DFT results

[harmonic transition-state theory on rev-vdW-DF2] Al(C2H5)2Cl(a) → Al(C2H5)2(a) + Cl(a) on the Al-terminated (100) face of RuAl (remark: this method missed its lab check on barriers; the saddle has no imaginary mode on a rigid slab): log10(kf/s⁻¹) at 200 °C = 7.6, log10(kf/s⁻¹) at 300 °C = 8.6, log10(kf/s⁻¹) at 400 °C = 9.3, log₁₀(k_−1/s⁻¹), reverse step, per site with θ = 1 for each reacting adsorbate, T = 300 °C = 12.2, log10 of the fraction of gas-phase collisions with the surface that lead to reaction at 300 °C = 0.0
[harmonic transition-state theory on rev-vdW-DF2] surface reaction cyclo[C(CHCH3)CHCHCHCH](ads) → cyclo[C(CCH3)CHCHCHCH](ads) + H(ads) on NiAl(110) with mixed Al/Ni termination (remark: this method missed its lab check on barriers): log10(kf/s⁻¹) at 200 °C = 3.0, log10(kf/s⁻¹) at 300 °C = 4.8, log10(kf/s⁻¹) at 400 °C = 6.1, log₁₀(k_−1/s⁻¹), reverse step, per site with θ = 1 for each reacting adsorbate, T = 300 °C = 8.2, log10 of the fraction of gas-phase collisions with the surface that lead to reaction at 300 °C = -2.3
[harmonic transition-state theory on r²SCAN+rVV10//rev-vdW-DF2] the reaction SiFI3* → SiFI2* + I* on Ni/Si-terminated NiSi(111) (remark: the same calculation in rev-vdW-DF2 missed its lab check on barriers): log10(kf/s⁻¹) at 200 °C = 10.4, log10(kf/s⁻¹) at 300 °C = 10.9, log10(kf/s⁻¹) at 400 °C = 11.2, log₁₀(k_−1/s⁻¹), reverse step, per site with θ = 1 for each reacting adsorbate, T = 300 °C = -6.4, log10 of the fraction of gas-phase collisions with the surface that lead to reaction at 300 °C = -0.4
[harmonic transition-state theory on optB88-vdW//rev-vdW-DF2] the reaction chain-C6* → CCCCC* + C* on Al/Rh-terminated RhAl(110), chain-C6: a chain of bare carbon atoms (remark: the same calculation in rev-vdW-DF2 missed its lab check on barriers): log10(kf/s⁻¹) at 200 °C = -13.7, log10(kf/s⁻¹) at 300 °C = -9.1, log10(kf/s⁻¹) at 400 °C = -5.9, log₁₀(k_−1/s⁻¹), reverse step, per site with θ = 1 for each reacting adsorbate, T = 300 °C = 2.4
[harmonic transition-state theory on optB88-vdW//rev-vdW-DF2] Ti(C2H5)I3(ads) → TiI3(ads) + C2H5(ads) on γ-TiAl(110) with Al termination (remark: the same calculation in rev-vdW-DF2 missed its lab check on barriers): log10(kf/s⁻¹) at 200 °C = 8.6, log10(kf/s⁻¹) at 300 °C = 9.4, log10(kf/s⁻¹) at 400 °C = 10.0, log₁₀(k_−1/s⁻¹), reverse step, per site with θ = 1 for each reacting adsorbate, T = 300 °C = 9.0
[harmonic transition-state theory on RPBE//rev-vdW-DF2] *Mo(NH2)F4 → *Mo(HF)(NH)F3 on β-Mo2N(001) (Mo/N termination): log10(kf/s⁻¹) at 200 °C = -1.3, log10(kf/s⁻¹) at 300 °C = 1.2, log10(kf/s⁻¹) at 400 °C = 3.0, log₁₀ of the backward rate constant kb (s⁻¹) at 300 °C = 9.0
[harmonic transition-state theory on RPBE//rev-vdW-DF2] *CH3CCH → *CH3CC + *H over Co(0001): log10(kf/s⁻¹) at 200 °C = 4.2, log10(kf/s⁻¹) at 300 °C = 5.8, log10(kf/s⁻¹) at 400 °C = 7.0, log₁₀(k_−1/s⁻¹), reverse step, per site with θ = 1 for each reacting adsorbate, T = 300 °C = 7.4, log10 of the fraction of gas-phase collisions with the surface that lead to reaction at 300 °C = 0.0
[harmonic transition-state theory on rev-vdW-DF2] ligand-elimination step Mo(OH)* + H* → Mo* + H2O* on Mo(111) (remark: this method missed its lab check on barriers; the saddle is only one stage's, and another may be higher; DFT didn't follow the whole path): base-10 logarithm of the per-site forward rate constant in s⁻¹ at 200 °C and unit coverages = -5.8, base-10 logarithm of the per-site forward rate constant in s⁻¹ at 300 °C and unit coverages = -2.4, base-10 logarithm of the per-site forward rate constant in s⁻¹ at 400 °C and unit coverages = -0.1, log₁₀(k_−1/s⁻¹), reverse step, per site with θ = 1 for each reacting adsorbate, T = 300 °C = 9.8